First-principles data

rock-salt NaBr (Fm-3m), (110) surface, ending in NaBr over NaBr, from the bulk band edges by HSE06 hybrid DFT => ionization energy 7.09 eV